Computed values

crystal & symmetry & case & method & remark & result \\
\hline
ZnGaInO4 & P2/m, #10 & Ga-site Os (Os_Ga), Ga and Zn ordered in rows, charge 0, spin 3/2, about Cs symmetry, nucleus: O with 1 Ga at 1.84 Å, 1 Os at 1.96 Å and 1 Zn at 2.03 Å, 1.96 Å from the atom with the most spin, mean of 2 alike & PBEsol on HSE06 geometries & - & isotropic part of the ¹⁷O hyperfine tensor -12.2 MHz; ¹⁷O dipolar hyperfine coupling T (A∥ = a_iso + 2T) 3.70 MHz; e²qQ/h for ¹⁷O 4.31 MHz; spin density integrated over the atom's Voronoi cell 0.200 electrons \\
amorphous indium gallium zinc oxide with an atomic ratio of In:Ga:Zn = 3:2:1 & - & O atom (bonded to 2 In and 2 Ga; 2.64 Å from the defect) at an O vacancy holding one H (charge +1; as H on metal; the missing O was bonded to 1 In, 1 Ga and 1 Zn; nearest metals Ga at 1.8 Å, Zn at 1.9 Å, In at 2.3 Å, Ga at 3.2 Å and Ga at 3.5 Å) & LAK on r2SCAN geometries & such values missed their lab check; a learned potential made the glass & ¹⁷O NMR quadrupolar coupling parameter C_Q 4.13 MHz \\
solid Ta(C5Me5)2H3 & - & molecular crystal, space group P21/c, 8 formula units per primitive cell & PBE0-D4//rev-vdW-DF2 & the same calculation in rev-vdW-DF2 missed its lab check on differences between like compounds & static energy of sublimation ΔE_sub, phonons and molecular vibrations excluded 98.8 kJ mol⁻¹; estimated sublimation enthalpy ΔH_sub at 298 K (static ΔE_sub − 2RT) 93.9 kJ mol⁻¹; D4 dispersion contribution to the static sublimation energy 116.1 kJ mol⁻¹ \\
aqueous HO2⁻ etch step that breaks the Si-O bond of the SiO2 model cluster Si(OH)F2-OSi(OH)3 but not the etchant's O-O bond & - & 3 further explicit waters, etchant at 1 mol/L, associative path & ωB97M-V/SMD//B3LYP-D4 & this method missed its lab check; the change with temperature is unreliable & Gibbs free energy of activation ΔG‡ at 80 °C for the greatest climb from the reactants or any previously reached minimum (whether or not on the path) 80.8 kJ mol⁻¹; decadic logarithm of the Eyring–Polanyi rate per bond in s⁻¹ at 80 °C with etchant at 1 mol dm⁻³ 0.9 \\